{"formula": "Ta at the coincidence interface of Ir(111) with bcc Ta(110)", "case": "substituting on the most open Ir site, one solute atom per 0.77 nm², matched at 6:5 surface cells, rotated by 19.5°, Ta strained by 0.8% and -1.3%", "xc": "r2SCAN meta-GGA", "remark": "not checked against measurements; an idealized interface, with no sites tried inside the Ta", "solute binding energy relative to a substitutional site in bulk Ir, negative if bound [eV]": 1.29}
{"formula": "Zn segregated at the Σ5 (310)[001] symmetric tilt grain boundary in fcc Ir", "case": "substituting for Ir 0.6 Å from the boundary plane, one solute atom per 0.94 nm²", "xc": "r2SCAN meta-GGA", "remark": "this method missed its lab check", "solute binding energy relative to a substitutional site in bulk Ir, negative if bound [eV]": 0.00}
{"formula": "Ti at the coincidence interface of Ir(111) with N-terminated TiN(111)", "case": "one solute atom per 1.02 nm², matched at 16:13 surface cells, rotated by 13.9°, TiN strained by 0.8% and 0.8%", "xc": "r2SCAN meta-GGA", "remark": "not checked against measurements; an idealized interface, with no sites tried inside the TiN", "E_seg,min (from a bulk Ir substitutional site, negative if bound) [eV]": -1.37}
{"formula": "Ru segregant at the coincidence interface between Ir(111) and β-Si3N4(0001)", "case": "substituting for Ir 3.2 Å from the interface plane, one solute atom per 1.60 nm², matched at 25:3 surface cells, rotated by 30°, Si3N4 strained by 3.2% and 3.2%", "xc": "r2SCAN meta-GGA", "remark": "not checked against measurements; an idealized interface, with no sites tried inside the Si3N4", "solute binding energy relative to a substitutional site in bulk Ir, negative if bound [eV]": -0.06}